According to PBEsol on rescaled r²SCAN geometries, N trapped at a vacancy of W in tungsten carbide (W2C) (P-31m) (N next to 5 W and 2 C, including the vacancy's formation, N taken from NH3 with release of H2, removed W referred to the pure element) (remark: not checked against measurements) has a solution energy without ZPE correction of 2.79 eV and a zero-point-corrected dissolution energy (zero-point term from r²SCAN) of 2.39 eV. According to RPBE on r²SCAN geometries, K on the Au site in intermetallic AuAl2 (Fm-3m) (remark: not checked against measurements) has a solution energy of K relative to bulk K and bulk Au of 5.29 eV. At the optB86b-vdW on r²SCAN geometries level, Be on the Ti site in titanium nitride (TiN) (Fm-3m) (remark: not checked against measurements) shows a solution energy of Be relative to bulk Be and bulk Ti of 2.66 eV. According to optB86b-vdW on r²SCAN geometries, Ca on the Ta site in tantalum carbide (Ta2C) (P-3m1) (rich limits set by the pure elements or spontaneous vacancies, ignoring other compounds) (remark: not checked against measurements) has a solution energy of Ca under Ta-rich conditions, relative to bulk Ca of 3.31 eV and a solution energy of Ca under C-rich conditions, relative to bulk Ca of 2.32 eV. At the DFT (r2SCAN) level, Sn on the B site in zirconium boride (ZrB2) (P6/mmm) (remark: not checked against measurements; may not be converged with the cell's size) shows a solution energy of Sn relative to bulk Sn and bulk B of 6.88 eV. At the DFT (r2SCAN) level, an interstitial I atom in Pd (Fm-3m) (most stable site, I next to 10 Pd, host Pd displaced off the lattice sites, I taken from I2 gas) (remark: not checked against measurements; run without spin, though r2SCAN would give the crystal moments; the small cell strains the interstitial, raising its energy) shows a solution energy without ZPE correction of 4.17 eV and a heat of solution with zero-point correction of 4.19 eV. According to r²SCAN+rVV10 on r²SCAN geometries, a single Ge interstitial in amorphous SiO2 containing one OH group for every six Si atoms (charge +2, Fermi level at mid-gap, mean over cells' lowest sites) (remark: not checked against measurements; the glass is a bond-switching model) has a solution energy referenced to bulk Ge of 2.89 eV and a dissolution energy with respect to a free Ge atom of -1.17 eV. At the optB86b-vdW on r²SCAN geometries level, Zn on the Si site in cobalt silicide (CoSi2) (Fm-3m) (rich limits set by the pure elements or spontaneous vacancies, ignoring other compounds) (remark: not checked against measurements) shows a solution energy of Zn under Co-rich conditions, relative to bulk Zn of 0.53 eV and a solution energy of Zn under Si-rich conditions, relative to bulk Zn of 1.20 eV. At the PBEsol on r²SCAN geometries level, an interstitial Zn atom in niobium carbide (NbC) (Fm-3m) (remark: not checked against measurements; the ideal crystal is unstable in this method) shows a solution energy of Zn relative to bulk Zn of 7.09 eV. At the RPBE on r²SCAN geometries level, Zn on the Al site in intermetallic Ni2Al3 (P-3m1) (the lowest of the inequivalent sites) (remark: not checked against measurements) shows a solution energy of Zn relative to bulk Zn and bulk Al of 0.77 eV. At the PBEsol on r²SCAN geometries level, Bi on N's site in Ti2CN (I41/amd) (an ordered alloy) (remark: not checked against measurements) shows a dissolution energy of Bi with bulk Bi and N2 as reference states of 11.45 eV. At the optB86b-vdW on r²SCAN geometries level, La on Nb's site in Nb2N (P-31m) (remark: not checked against measurements) shows a solution energy of La relative to bulk La and bulk Nb of 2.59 eV.